Simulation summary

| Formula | Case | Theory | Remark | Result |
|---|---|---|---|---|
| PtCl₂(CO)₂ + CH₃OH → PtH(CH₃O)Cl₂(CO)₂ (gas phase, oxidative addition) | - | ωB97M-V//ωB97X-D3(BJ) | this method missed its lab check on activation energies | ΔH‡(298 K) relative to separated reactants on the singlet surface 263.3 kJ mol⁻¹ |
| cubic rocksalt (B1) AlN with calcium and tantalum substituting 8.33% and 4.17% of the cations, respectively | stress-free, Al₄₂Ca₄Ta₂N₄₈ SQS supercell, one configuration | r2SCAN+rVV10 | - | Al effective coordination number 5.8; mean interatomic distance from Al to its bonded neighbors 2.042 angstrom; Ta effective coordination number 5.9; mean interatomic distance from Ta to its bonded neighbors 2.076 angstrom; Ca effective coordination number 5.9; mean interatomic distance from Ca to its bonded neighbors 2.231 angstrom |
| non-crystalline InGaZnO₄ formed by cooling at 270 kelvin per picosecond | In atom (bonded to 5 O at 2.05 to 2.22 Å), defect-free, melt-quenched sample 1 | r2SCAN with semicore states | such values missed their lab check, which had only other elements; a learned potential made the glass | ¹¹⁵In nuclear quadrupole coupling constant (C_Q) -220 MHz |
| bare Mo(110) | reaction Hf(NMe2)4 → Hf(NMe2)3* + NMe2* (Hf(NMe2)4 = tetrakis(dimethylamido)hafnium) at a full inhibitor layer of aniline (bound by aniline → C6H6N* + ½ H2; 2.6 per nm²), 1.54 nm² cell | optB88-vdW//r2SCAN+rVV10 | not checked against measurements; from a constrained structure, not a true saddle | apparent activation energy relative to the separated reactants 2.23 eV; energy barrier with respect to the adsorbed state 3.26 eV; ΔE‡ shift of the TS level by the inhibitor (inhibited − uninhibited, best site on each) 4.99 eV |